Computed values

- Bi1 F6 Mn1 in R3̄, #148, with the lattice vectors of BiRuF₆: DFT (r2SCAN) avg. NN distance rNN 1.976 Å, average Mn-site bond length (6 nearest neighbors) 1.934 Å
- CsMnBr3 in Pm-3m, on the lattice of CsMnCl3: hybrid DFT (HSE06) avg. NN distance rNN 2.779 Å, average Br-site bond length (2 nearest neighbors) 2.567 Å
- yttrium tantalate in Cmc2₁, #36, uniaxial strain ∥ [001]: +3%, transverse dimensions constant: DFT (r2SCAN) avg. NN distance rNN 2.009 Å, shortest Ta–neighbor distance in the first coordination shell 1.873 Å, longest Ta bond length in the first coordination shell 2.145 Å
- Cu1 Mo7 in I4/mmm, #139, with the lattice vectors of V₇Cu: DFT (r2SCAN) avg. NN distance rNN 2.561 Å, average Mo-site bond length (8 nearest neighbors) 2.570 Å